DFT results

With r2SCAN, we obtain for TiCd3 [Pmmn] a density of 8.013 g/cm³, a mean distance to the nearest neighbour of 2.903 Å, a lattice constant a of 4.616 Å, a lattice constant b of 5.963 Å, a lattice constant c of 5.798 Å and a mean distance from the Cd site to its 12 nearest neighbours of 3.056 Å. With MS-PBEl, we obtain for V2InC [P63/mmc] a density of states within about 0.2 eV of the Fermi level of 0.642 states/eV per atom. Calculations on Sr3SnF2 [Cmcm] (P = 1 GPa) with r2SCAN yield an onset of strong absorption (10 per μm) of 1.623 eV, a reflectance at 589 nm of 43.57 %, a refractive index at 589 nm of 2.995, an extinction coefficient at 589 nm of 2.295, a refractive index at 193 nm of 0.928 and an extinction coefficient at 193 nm of 1.009. With PBE0-1/3, we obtain for Cu2CaGeTe4 [C2] (remark: doubtful) a calculated band gap of 1.63 eV. Calculations on C2H8IN [C2/m] with HSE06+D3(BJ) yield a volume of 11.1 Å³ per atom. Calculations on SeOI2 [Pmmn] with r2SCAN+D3(BJ) yield a mean electron effective mass of 0.32 electron masses. Calculations on Pb2Si3C2Ge3 [R3m] with r2SCAN yield a formation energy of 0.50 eV per atom. Calculations on Ga2In3N5 [C2/m] with PBEsol yield a mean electron effective mass of 0.22 electron masses. With LDA, we obtain for BaAu [Pnma] (+1.5% uniaxial strain along [010]) a density of states within about 0.2 eV of the Fermi level of 0.610 states/eV per atom, an energy relative to the unstrained cell of 0.702 meV/atom and a uniaxial stress, positive in tension of 0.566 GPa. Calculations on Ca3Cu7MgZn [R-3m] (R-3m-type order, 100% pairs of dissimilar atoms) with PET-OMat-S (machine-learned potential) yield a volume of 17.3 Å³ per atom. With PET-OMat-S (machine-learned potential), we obtain for YZn2AlGa [P4/nmm] a volume of 18.4 Å³ per atom. Calculations on Na2BrI [R-3m] with HSE06 yield a calculated band gap of 4.35 eV.